compound, symmetry, case, functional, calculated lowest direct bandgap [eV]
ordered In0.5Ga0.5Se0.5Te0.5, #156, "two-dimensional (2D) nanosheet, 2 monolayers", HISS, 1.198